formula & case & method & remark & IAO partial charge on Si in the ground state [e] \\
\hline
model structure 2 for the SiO$_2$-on-Si(111) system & Si atom (bonded to 1 O at 1.56 Å and 3 Si at 2.39 to 2.44 Å; 1.6 Å from the defect's centre; 0.8 Å into the Si from the interface) at an O dangling bond (backed by one Si) (charge 0; spin moment 1 μB; 0.7 Å into the amorphous SiO2 from the interface) in a stack & DFT-HSE06 & one small model of the interface; not converged with the cell's size & 0.70 \\